DFT results

Within HSE, Mo$_6$Ta$_5$Zr(001) surface (space group Immm) (13.6 Å thick film) is found to have a theoretical band gap of 0.00 eV.
Fe$_7$Si (space group I4/mmm) was studied in PBEsol+SOC, where its net moment equals 1.70 μB/atom.
ordered FeTe$_{0.75}$Se$_{0.25}$S (space group Cm) was studied in r²SCAN, where its energy of formation equals -0.17 eV/atom.
AgPd$_8$Zn$_2$ (space group Immm) was studied in LDA, where its density of states within about 0.4 eV of the Fermi level equals 0.943 states/eV per atom.
A neutral missing selenium atom in Se$_2$Te$_4$Zr$_3$ (space group P$\bar{3}$m1) (periodic cell with 36 atoms) was studied in r²SCAN+D3(BJ), where its mean outward shift of the defect site's first shell of neighbours equals 0.337 Å and its largest shift of a host atom equals 0.403 Å.
A (100) thin film of AgPd$_8$ (approx. thickness: 8 Å, orientation: {110} (parent cubic basis), substitution: Pt for outermost Pd) was studied in r²SCAN, where its density of states within about 0.2 eV of the Fermi level equals 1.809 states/eV per atom.
NbNiO$_4$(100) surface (space group I4$_1$md) (9.8 Å thick film) was studied in HISS, where its net moment equals 0.17 μB/atom.
Bi$_2$La$_8$Sb$_5$Si (space group Fmmm) (intermediate defect pair) was studied in GGA-PBEsol, where its density of states within about 0.4 eV of the Fermi level equals 0.466 states/eV per atom and its interaction energy of the pair (negative for attraction) equals 0.005 eV.